Simulation summary

When O* on the Cu(111)-supported Ni monolayer with +3% applied strain is calculated with the mean of r2SCAN and BEEF-vdW, the adsorption energy E_ads of O at 1/4 monolayer is -2.74 eV, the differential O adsorption energy from 1/4 to 1/2 ML is -2.01 eV, the ΔE_ads(O, 1/2 → 1 ML) is -0.62 eV, the ΔΦ at 1/4 ML is 0.71 eV, the perpendicular O vibrational frequency at 1/4 ML is 433 cm-1 and the energy to exchange the top two layers with adsorbed oxygen is 0.36 eV per atom.
We ran HSE06 (VASP, on relaxed structures, force limit: 0.02, mesh: 3, test path: True) on gallium migrating along Si⁰-Si²⁺-O (entry 32, with 2.33 Å Si-Si bond and 138° Si-O-Si angle) at the model E interface between (110) silicon and SiO2 and found that its migration energy is 0.66 eV.
We ran ωB97M-V (PySCF) on the insertion of BCl into H3C-SiH3 and found that its ΔEr is -247.18 kJ/mol.
When the B dopant occupying Si site 4 in plane 2 of an amorphous Ti0.50Si0.50 contact to Si (3 Ti and 3 Si nearest neighbors, sample 14) is calculated with HSE06 + spin-orbit coupling, the bulk-to-site segregation energy is -0.75 eV and the change in electron Schottky barrier height is 0.220 eV.